OH-terminated α-cristobalite SiO2(101) bearing 4.9 single Si–OH groups per square nanometer, N atom (in C6H20HfN3O3Sn; bonded to 2 C, Sn and Hf) of the adsorbed product of the step Hf-O-H* + Sn(NMe2)4 → Hf-O-Sn(NMe2)3* + HNMe2 (earlier: HfCl4 binds at O-H and loses Cl as HCl, then H2O replaces the grafted group's Cl with OH, releasing HCl (three times)), 0.61 nm⁻² coverage / PBEsol ΔSCF on r2SCAN+rVV10 geometries (remark: its lab check passed, but had no case like this; the product may have lower forms) / N 1s core-level binding energy (CLBE, from the surface's pre-adsorption vacuum level, aligned to one measured peak): 404.73 eV
gaseous 1-dimethylamino-2-methyl-2-propanol (Hdmamp), N atom (bonded to 3 C), molecule in vacuo / r2SCAN ΔSCF on r2SCAN+rVV10 geometries / N 1s binding energy (referenced to the vacuum level, calibrated to one measured line): 404.79 eV / shift in N 1s core ionisation energy relative to nitrogen attached to 3 H in NH3 gas: -0.73 eV / initial-state component of the N 1s binding energy shift with respect to N coordinated by 3 H atoms in gaseous NH3: 0.78 eV / final-state effect on the N 1s core-electron binding energy shift from N bonded to 3 H in gaseous NH3: -1.51 eV
TiN(100) (clean surface), N atom (bonded to 2 C and Si, and to Ti of the surface) of intact adsorbed trimethyl(pyrrolidino)silane, 0.86 nm⁻² coverage / RPBE ΔSCF on r2SCAN+rVV10 geometries (remark: its lab check passed, but had no case like this; the hole is probably overscreened in this small cell) / N 1s binding energy (referenced to the Fermi level, calibrated to one measured line): 400.20 eV / N 1s core-level shift with respect to the substrate line: 2.98 eV
GaN(10-10) (clean surface), surface N atom (bonded to 3 Ga, and to Si of the adsorbate; 0.2 Å above the adsorbate-free surface's top heavy atom) beside the adsorbed product of the step SiMe3(NMe2) → SiMe3* + NMe2*, 1.01 nm⁻² coverage / r2SCAN ΔSCF on r2SCAN+rVV10 geometries (remark: its lab check passed, but had no case like this; the product may have lower forms) / N 1s core-level binding energy (CLBE, from the surface's pre-adsorption vacuum level, aligned to one measured peak): 402.15 eV / N 1s core-level shift with respect to the substrate line: 0.36 eV / ΔBE_initial(N 1s) vs. substrate peak: 0.12 eV / final-state contribution to the N 1s core-level shift relative to the substrate peak: 0.24 eV
adsorbate-free Ir (111) facet, N atom (bonded to N and C, and to Ir of the surface) of intact adsorbed benzotriazole, 0.98 nm⁻² coverage / r2SCAN ΔSCF on r2SCAN+rVV10 geometries (remark: its lab check passed, but had no case like this) / N 1s binding energy (referenced to the Fermi level, calibrated to one measured line): 398.68 eV
β-Si3N4(10-10) (4.5 NH2/nm², 4.5 NH/nm²), surface N atom (bonded to 2 H and Si, and to Hf of the adsorbate; donating an H bond to N; level with the adsorbate-free surface's top heavy atom) beside the adsorbed product of the step N-H* + Hf(NMe2)4 → N-Hf(NMe2)3* + HNMe2, 0.76 nm⁻² coverage / r2SCAN ΔSCF on r2SCAN+rVV10 geometries (remark: its lab check passed, but had no case like this; the product may have lower forms) / N 1s core-level binding energy (CLBE, from the surface's pre-adsorption vacuum level, aligned to one measured peak): 402.64 eV / N 1s core-level shift with respect to the substrate line: 1.29 eV / ΔBE_initial(N 1s) vs. substrate peak: 0.69 eV / final-state contribution to the N 1s core-level shift relative to the substrate peak: 0.60 eV
clean (-111)-oriented monoclinic ZrO2 surface, N atom (in C9H24HfN3; bonded to 2 C and Hf) of the adsorbed product of the step Hf(NEtMe)4 → Hf(NEtMe)3* + NEtMe*, 0.75 nm⁻² coverage / PBEsol ΔSCF on r2SCAN+rVV10 geometries (remark: its lab check passed, but had no case like this; the product may have lower forms) / N 1s core-level binding energy (CLBE, from the surface's pre-adsorption vacuum level, aligned to one measured peak): 403.00 eV
InGaZnO4 (amorphous, bare surface), N atom (bonded to 2 C and Sn, and to Zn of the surface) of intact adsorbed Sn(NMe2)4, 0.86 nm⁻² coverage / HSE06 ΔSCF on r2SCAN+rVV10 geometries (remark: its lab check passed, but had no case like this; one small patch, and a learned potential made the glass) / N 1s core-level binding energy (CLBE, from the surface's pre-adsorption vacuum level, aligned to one measured peak): 404.80 eV
(NH2 + H)/AlN(10-10) (one Al-NH2 bond per top Al, one N-H bond per top N), surface N atom (bonded to H and 3 Al; donating an H bond to N; 1.8 Å below the surface's top heavy atom; one of 6 alike) / HSE06 ΔSCF on r2SCAN+rVV10 geometries (remark: its lab check passed, but had no case like this) / N 1s binding energy (referenced to the vacuum level, calibrated to one measured line): 401.90 eV / N 1s core-level shift with respect to the substrate line: 0.96 eV
clean (-111)-oriented monoclinic HfO2 surface, N atom (bonded to 2 C and Si, and to Hf of the surface; one of 2 alike) of intact adsorbed SiMe2(NMe2)2, 0.76 nm⁻² coverage / HSE06 ΔSCF on r2SCAN+rVV10 geometries (remark: its lab check passed, but had no case like this; at best metastable, as a reacted form is lower) / N 1s core-level binding energy (CLBE, from the surface's pre-adsorption vacuum level, aligned to one measured peak): 404.60 eV
Al2O3 (amorphous, 7.2 surface F per nm²), N atom (bonded to 3 H, and to Al of the surface) of intact adsorbed NH3, 0.90 nm⁻² coverage / PBEsol ΔSCF on r2SCAN+rVV10 geometries (remark: its lab check passed, but had no case like this; one small patch, and a learned potential made the glass; the surface is metastable, as it has a lower form; a bond of the surface opens) / N 1s core-level binding energy (CLBE, from the surface's pre-adsorption vacuum level, aligned to one measured peak): 407.75 eV
Mo(110), with half a layer of O in threefold hollows (2×1), N atom (in C3H3N2; bonded to 2 C, and to 2 Mo of the surface) of reacted imidazole (split into C3H3N2 (on Mo) and H (on Mo)), coverage 0.89 per nm² / RPBE ΔSCF on r2SCAN+rVV10 geometries (remark: its lab check passed, but had no case like this; other products may be lower) / N 1s binding energy (referenced to the Fermi level, calibrated to one measured line): 399.07 eV
(2×1)-reconstructed Si(100) surface with each dimer atom capped by one Cl, N atom (in N2, which has no bond to the surface; bonded to N; one of 2 alike) of reacted N2O (split into N2 (with no bond to the surface) and O (on Si)), 0.85 nm⁻² coverage / HSE06 ΔSCF on r2SCAN+rVV10 geometries (remark: other products may be lower; less sure, as electrons probably drifted into a level that the hole pulls down; a charge-transfer final state, so the main line may lie higher) / N 1s core-level binding energy (CLBE, from the surface's pre-adsorption vacuum level, aligned to one measured peak): 407.16 eV
gaseous N,N'-diisopropylacetamidine (HiPr-amd), N atom (bonded to H and 2 C), molecule in vacuo / RPBE ΔSCF on r2SCAN+rVV10 geometries / N 1s binding energy (referenced to the vacuum level, calibrated to one measured line): 404.63 eV / shift in N 1s core ionisation energy relative to nitrogen attached to 3 H in NH3 gas: -0.89 eV
adsorbate-free W (110) facet, N atom (in C6H18HfN3; bonded to 2 C and Hf, and to W of the surface; one of 2 alike) of the adsorbed product of the step Hf(NMe2)4 → Hf(NMe2)3* + NMe2*, 0.88 nm⁻² coverage / r2SCAN ΔSCF on r2SCAN+rVV10 geometries (remark: its lab check passed, but had no case like this; the product may have lower forms) / N 1s binding energy (referenced to the Fermi level, calibrated to one measured line): 398.66 eV
monoclinic ZrO2(010) sandwiched between TiN(001) electrodes with an excess of 5.5 O atoms/nm², N atom (bonded to 1 N at 1.37 Å and 3 Ti at 2.06 to 2.08 Å; bonded to the added N; in the electrode's outer plane) at interstitial N (0.7 Å outside the electrode's outer plane) in a stack / LAK ΔSCF on r2SCAN geometries (remark: atoms' shifts narrowly missed their lab check; one small model of the interface; includes a wider rearrangement of the stack) / N 1s binding energy relative to the Fermi level, calibrated to one measured line: 397.28 eV / ΔBE of N 1s (reference: mean line inside the electrode, defect absent): 0.16 eV
pristine wurtzite ZnO(10-10), N atom (in C2H6N; bonded to 2 C, and to 2 Zn of the surface) of the adsorbed product of the step SiMe3(NMe2) → SiMe3* + NMe2*, 0.75 nm⁻² coverage / r2SCAN ΔSCF on r2SCAN+rVV10 geometries (remark: its lab check passed, but had no case like this; the product may have lower forms) / N 1s core-level binding energy (CLBE, from the surface's pre-adsorption vacuum level, aligned to one measured peak): 403.07 eV
Ru(0001), with a quarter layer of O in hcp hollows (2×2), N atom (bonded to 2 C) of intact adsorbed 1,2,4-triazole, coverage 0.99 per nm² / r2SCAN ΔSCF on r2SCAN+rVV10 geometries (remark: its lab check passed, but had no case like this) / N 1s binding energy (referenced to the Fermi level, calibrated to one measured line): 398.83 eV
clean CoSi2(111) with the surface stacking sequence Si/Co/Si, N atom (bonded to 2 C and Hf, and to Si of the surface; one of 3 alike) of intact adsorbed HfCp(NMe2)3, 0.91 nm⁻² coverage / r2SCAN ΔSCF on r2SCAN+rVV10 geometries (remark: its lab check passed, but had no case like this) / N 1s binding energy (referenced to the Fermi level, calibrated to one measured line): 399.09 eV